Computed values

(110)-oriented CsCl-type potassium fluoride surface, t_film = 11.2 Å; GGA-PBEsol; ionization potential: 5.48 eV [experiment: KF (Fm-3m): ionisation energy 10.44 eV (photoelectric threshold)]